r²SCAN+rVV10 predicts that Ge(110), with one H on each top Ge atom, after adsorbing 4.4 HF per nm² (1.36 nm² cell) (remark: a rebuilt layer, which a real surface needn't reach; from a provisional projection) has a F-Ge ICOHP (avg.), added F attached to 1 Ge of -7.30 eV and a ⟨ICOBI⟩(F–Ge), added F, CN_Ge = 1 of 0.67.